Computed values

isolated neutral Se–Ru atom pair, in the lowest electronic state located by scalar-relativistic r2SCAN → ε_HOMO(R = 1.3 Å) -4.37 eV, ε_HOMO(R = 1.4 Å) -4.51 eV, ε_HOMO(R = 1.5 Å) -4.58 eV, ε_HOMO(R = 1.6 Å) -4.61 eV, ε_HOMO(R = 1.8 Å) -4.89 eV, ε_HOMO(R = 2 Å) -5.05 eV
isolated neutral Li–Mg atom pair, in the lowest electronic state located by scalar-relativistic r2SCAN → ε_HOMO(R = 1.2 Å) -3.75 eV, ε_HOMO(R = 1.3 Å) -3.61 eV, ε_HOMO(R = 1.4 Å) -3.45 eV, ε_HOMO(R = 1.5 Å) -3.29 eV, ε_HOMO(R = 1.6 Å) -3.13 eV, ε_HOMO(R = 1.8 Å) -2.86 eV
isolated neutral Kr–Ta atom pair, in the lowest electronic state located by scalar-relativistic r2SCAN → ε_HOMO(R = 0.35 Å) -2.72 eV, ε_HOMO(R = 0.4 Å) -3.32 eV, ε_HOMO(R = 0.45 Å) -4.07 eV, ε_HOMO(R = 0.5 Å) -3.72 eV, ε_HOMO(R = 0.6 Å) -3.46 eV, ε_HOMO(R = 0.7 Å) -3.48 eV
an isolated pair of neutral C and Ar atoms, lowest electronic state found by scalar-relativistic r2SCAN → ε_HOMO(R = 0.8 Å) -4.67 eV, ε_HOMO(R = 0.9 Å) -4.53 eV, ε_HOMO(R = 1 Å) -4.56 eV, ε_HOMO(R = 1.1 Å) -4.65 eV, ε_HOMO(R = 1.2 Å) -4.74 eV, ε_HOMO(R = 1.3 Å) -4.83 eV
isolated neutral Cl–Sc atom pair, in the lowest electronic state located by scalar-relativistic r2SCAN → ε_HOMO(R = 1 Å) -3.18 eV, ε_HOMO(R = 1.1 Å) -3.01 eV, ε_HOMO(R = 1.2 Å) -2.84 eV, ε_HOMO(R = 1.3 Å) -3.67 eV, ε_HOMO(R = 1.4 Å) -3.61 eV, ε_HOMO(R = 1.5 Å) -3.64 eV
an isolated pair of neutral N and Cu atoms, lowest electronic state found by scalar-relativistic r2SCAN → ε_HOMO(R = 0.9 Å) -4.93 eV, ε_HOMO(R = 1 Å) -5.54 eV, ε_HOMO(R = 1.1 Å) -5.72 eV, ε_HOMO(R = 1.2 Å) -5.85 eV, ε_HOMO(R = 1.3 Å) -5.92 eV, ε_HOMO(R = 1.4 Å) -5.94 eV
isolated neutral V–Ta atom pair, in the lowest electronic state located by scalar-relativistic r2SCAN → ε_HOMO(R = 0.7 Å) -4.77 eV, ε_HOMO(R = 0.8 Å) -5.86 eV, ε_HOMO(R = 0.9 Å) -5.23 eV, ε_HOMO(R = 1 Å) -4.88 eV, ε_HOMO(R = 1.1 Å) -4.53 eV, ε_HOMO(R = 1.2 Å) -3.56 eV
isolated neutral V–Rb atom pair, in the lowest electronic state located by scalar-relativistic r2SCAN → ε_HOMO(R = 2 Å) -2.28 eV, ε_HOMO(R = 2.2 Å) -2.23 eV, ε_HOMO(R = 2.4 Å) -1.96 eV, ε_HOMO(R = 2.6 Å) -2.90 eV, ε_HOMO(R = 2.8 Å) -2.77 eV
isolated neutral Mo–Re atom pair, in the lowest electronic state located by scalar-relativistic r2SCAN → ε_HOMO(R = 1.4 Å) -3.53 eV, ε_HOMO(R = 1.5 Å) -3.58 eV, ε_HOMO(R = 1.6 Å) -3.55 eV, ε_HOMO(R = 1.8 Å) -3.60 eV, ε_HOMO(R = 2 Å) -3.84 eV
isolated neutral Ne–Si atom pair, in the lowest electronic state located by scalar-relativistic r2SCAN → ε_HOMO(R = 0.35 Å) -7.47 eV, ε_HOMO(R = 0.4 Å) -6.87 eV, ε_HOMO(R = 0.45 Å) -6.37 eV, ε_HOMO(R = 0.5 Å) -5.97 eV, ε_HOMO(R = 0.6 Å) -5.02 eV, ε_HOMO(R = 0.7 Å) -4.42 eV
isolated neutral Ca–Ge atom pair, in the lowest electronic state located by scalar-relativistic r2SCAN → ε_HOMO(R = 0.5 Å) -3.15 eV, ε_HOMO(R = 0.6 Å) -3.46 eV, ε_HOMO(R = 0.7 Å) -3.48 eV, ε_HOMO(R = 0.8 Å) -3.03 eV, ε_HOMO(R = 0.9 Å) -3.21 eV, ε_HOMO(R = 1 Å) -3.76 eV
isolated neutral Ne–Al atom pair, in the lowest electronic state located by scalar-relativistic r2SCAN → ε_HOMO(R = 2.6 Å) -3.24 eV, ε_HOMO(R = 2.8 Å) -3.27 eV, ε_HOMO(R = 3 Å) -3.29 eV